Calculated properties

Compound; Symmetry; Case; expt.; Theory; Remark; ΔE_f [eV per atom]
ordered SnS₀.₅Se₁.₅; P3̄m1, trigonal; P3̄m1-ordered, unlike-pair fraction 12%; -; PBE+D3(BJ); -; -0.40
FeNiPdPt; Cmmm, orthorhombic; -; -; PBE; -; -0.07
C₅Ca₄Ni₃; C2/m, monoclinic; -; -; PBE; -; -0.19
Mn2O3; Ia-3; -; formation enthalpy = -959 kJ/mol (bixbyite, 298 K); PBE; doubtful: it includes the strain energy of another functional's geometry; -1.75